When Si-Si bond cleavage in SiH2(SiH3)-SiH3 (a cluster model of silicon) by HF2⁻ in aqueous solution (microsolvated by 6 extra waters, 1 mol/L etchant, associative route) is calculated with r²SCAN-D4/SMD//B3LYP-D4 (remark: this method missed its lab check; in ωB97M-V/SMD it lies below a neighboring minimum, so is no barrier from that side), the relative Gibbs energy of TS4 (2 H transfers, 25 °C, separated reactants taken as zero) is 101.9 kJ mol⁻¹.
When gaseous ReCl (name: rhenium monochloride) is calculated with CCSD(T)//ωB97X-D3(BJ) (remark: not checked against measurements; includes a large, rough spin-orbit shift; a ground state's spin is unsure; this method's vertical and adiabatic electronic energies are in an impossible order, so at least one is poor), the electron affinity E(optimized neutral) − E(optimized anion) is 1.72 eV.
When a C atom (in a molecule with no bond to the surface; bonded to 3 H and N; one of 4 alike) of intact adsorbed SiH2(NMe2)2 on low-cristobalite SiO2 (101) facet terminated by single silanols at 4.9/nm² (areal coverage of 0.61 per square nanometer) is calculated with r²SCAN+rVV10, the min. C-H bond distance is 1.09 Å, the maximum C–H bond length is 1.10 Å, the d(C–N) is 1.46 Å and the Δz above the uppermost heavy atom of the adsorbate-free surface is 2.4 Å.
We ran r2SCAN on a Si vacancy near the SiO2/4H-SiC interface on the polar faces (model 3) (0.6 Å into the 4H-SiC from interface 1, the Si face, (0001), of 4H-SiC against SiO2, at a site bonded to 3 C + 1 O, Fermi level at the VBM of 4H-SiC, against Si) (remark: one site in one model; the defect moves or rebonds away from this site; includes a wider rearrangement of the stack; not checked against measurements) and found that its formation energy of the defect with charge q = 0 is 7.11 eV.
We ran PBEsol + Landauer transport on the Co-decorated Σ19 (331)[1-10] symmetric tilt GB in face-centred cubic Cu (substitutional (Cu replaced), solute loading 3.59 atoms per nm²) (remark: the same calculation in r2SCAN missed its lab check on pure metals' clean boundaries; the solute hardly binds there; the solute's site lies off the boundary plane; what a magnetic solute adds depends strongly on the functional; may not be converged) and found that its excess specific resistance relative to the clean boundary is 0.161 fΩ m², its RA product is 0.413 fΩ m², its electron reflection coefficient R (mean) is 32.3 % and its ballistic Landauer conductance per unit area is 0.7829 ×10¹⁵ S/m².
When an O atom (bonded to 1 In, 1 Ga and 2 Zn at 1.82 to 2.11 Å) in amorphous mixed oxide of indium, gallium and zinc in the atomic proportions 2:1:2 (no defects, quench #5) is calculated with LAK on r²SCAN geometries (remark: such values missed their lab check; a learned potential made the glass), the NQCC C_Q for ¹⁷O is -2.74 MHz.
When interstitial Li at the perfect basal screw dislocation in hexagonal aluminum nitride (No. 186) (Burgers vector 1/3⟨11-20⟩, line along ⟨11-20⟩, core structure: shuffle set, in the middle of a six-membered ring, one defect per 12.4 Å of line) is calculated with r2SCAN (remark: this method missed its lab check in Si), the defect–dislocation binding energy for q = +1, positive for attraction is 0.24 eV.
We ran r²SCAN+rVV10 on aluminum-doped ZrO2, antipolar orthorhombic phase (Pbca), 12.5% of cation sites doped, 3.12% of oxygen sites vacant as compensation (epitaxial constraint: polar phase (111), biaxial strain 0%, orientation of lowest energy for this phase, 1 SQS, Zr28Al4O62) and found that its mean q_B(Al) is 2.59 e, its mean q_B(Zr) is 2.68 e and its mean q_B(O) is -1.38 e.
When the surface step ZrF_ads → Zr_ads + F_ads on D0_23-ZrAl3(110) (Al-terminated) is calculated with RPBE//rev-vdW-DF2 (remark: this method puts whole depositions too far uphill), the Δ_rE for separately adsorbed species is 0.84 eV.
We ran r2SCAN on a missing O atom paired with the H interstitial in baddeleyite-type hafnia (on O bonded to 3 Hf at 2.08 Å on average, magnetization 1 μB per cell at charge +2 and 0 μB per cell at charge +1, not the lowest-energy form at charge +1) (remark: one charge is never the lowest (negative U); the pair isn't bound at some charges; the host also self-traps holes; such barriers missed their lab check, and real ones can be far lower) and found that its classical activation energy for hole capture at charge +1, from the CC diagram is 1.28 eV and its hole capture barrier from Marcus theory (initial charge state +1) is 1.37 eV.
We ran PBEsol at r²SCAN's lattice on B replacing Mg in magnesia (charge -1, C4v symmetry, local vibrational mode: the only one, mainly a stretch of O-B) (remark: its lab check passed, but had no case like this) and found that its harmonic vibrational frequency is 1003 1/cm.
We ran r2SCAN on one impact of a neutral 25 eV Ar atom on Si(111), with one H on each top Si atom, after 5.2 exchanges per nm² of H for Cl (incident along the normal, on a line that passes 1.16 Å from Cl 2.0 Å above the top and 1.16 Å from Si 0.1 Å below the top, slab at 0 K) (remark: not checked against measurements; one trajectory, not a mean) and found that its residual energy change ΔE (relaxed slab and departed species at rest minus unperturbed slab and free projectile) is 4.10 eV.
We ran r²SCAN+rVV10 on the reaction AlMe3 → AlMe2* + Me* (dissociative adsorption) on bare Ag(111) facet (surface cell area 1.15 nm²) (remark: not checked against measurements) and found that its reactant adsorption energy (negative if bound) is -0.92 eV and its reaction energy from separated reactants to product is -0.07 eV.
We ran rev-vdW-DF2//r²SCAN+rVV10 on the reaction H(g) → H(surface) on initially unpassivated molybdenum (100) surface with hydrogen adsorbed to an areal density of 1.3 atoms/nm² (surface unit cell of 0.79 nm²) (remark: r2SCAN+rVV10 missed its lab check; r2SCAN+rVV10's magnetism here may be an artefact) and found that its avg. reaction energy, zero to current coverage is -3.15 eV.
We ran r2SCAN on rocksalt-structured AlN with 4.17% of its cation sites taken by Ga and 4.17% by Gd (0 GPa, Al44Ga2Gd2N48 quasirandom supercell, single configuration) (remark: the same calculation in HSE06 missed its lab check; 4f levels left out) and found that its theoretical VBM–CBM gap (counting any defect levels) is 4.23 eV.
We ran binary-encounter-Bethe (BEB) theory on G0W0 levels//ωB97X-D3(BJ) on gaseous SiH2(NEt2) (name: (diethylamido)dihydridosilicon) (remark: not checked against measurements) and found that its rate coefficient for ionization by electron impact (Maxwell–Boltzmann distribution, k_BT_e = 2 eV) is 7.7e-16 m³/s, its rate coefficient for ionization by electron impact (Maxwell–Boltzmann distribution, k_BT_e = 3 eV) is 4.8e-15 m³/s, its rate coefficient for ionization by electron impact (Maxwell–Boltzmann distribution, k_BT_e = 5 eV) is 2.8e-14 m³/s and its rate coefficient for ionization by electron impact (Maxwell–Boltzmann distribution, k_BT_e = 10 eV) is 1.4e-13 m³/s.